Computed values

Compound	Case	Method	Remark	Result
amorphous HfO2 on amorphous InGaZn4O7	O vacancy with 2 N in place of 2 O beside it (charge +2; 0.8 Å into the amorphous InGaZn4O7 from the interface; nearest its centre are N at 0.4 Å, N at 1.1 Å and Hf at 2.0 Å) in a stack	PBEsol on HSE06 geometries	atoms' shifts narrowly missed their lab check; one small model of the interface; includes a wider rearrangement of the stack; atoms move off their sites	defect-induced Zn 2p core-level binding-energy shift without final-state effects, for an individual atom 4.2 Å from the defect centre 0.00 eV
non-crystalline Al2O3 layer over a non-crystalline In3GaZn2O8 underlayer	O vacancy (charge 0; 2.8 Å into the amorphous In3GaZn2O8 from the interface; nearest its centre are Zn at 1.5 Å, In at 2.2 Å and Zn at 2.4 Å) in a stack	PBEsol on HSE06 geometries	atoms' shifts narrowly missed their lab check; one small model of the interface; includes a wider rearrangement of the stack	defect-induced Zn 2p core-level binding-energy shift without final-state effects, for an individual atom 1.5 Å from the defect centre 0.79 eV; defect-induced In 3d core-level binding-energy shift without final-state effects, for an individual atom 2.2 Å from the defect centre -0.25 eV; defect-induced Zn 2p core-level binding-energy shift without final-state effects, for an individual atom 2.4 Å from the defect centre -0.18 eV; defect-induced O 1s core-level binding-energy shift without final-state effects, for an individual atom 2.7 Å from the defect centre 0.12 eV; defect-induced O 1s core-level binding-energy shift without final-state effects, for an individual atom 2.8 Å from the defect centre -0.41 eV; defect-induced O 1s core-level binding-energy shift without final-state effects, for an individual atom 2.9 Å from the defect centre 0.21 eV